Computed values

| Compound | Symmetry | Case | Functional | Median mean free path (MFP) of heat-conducting phonons [nm] | Thermal-conductivity-weighted median phonon group velocity [km/s] | Median relaxation time of heat-carrying phonons [ps] |
|---|---|---|---|---|---|---|
| LaSc$_3$S$_6$ | P2$_1$/m, monoclinic | temp. 300 K | r2SCAN | 22 | 2.8 | 7.6 |
| BaSrTe2 | R-3m | at 600 K | r2SCAN+rVV10 | 14 | 1.8 | 7.1 |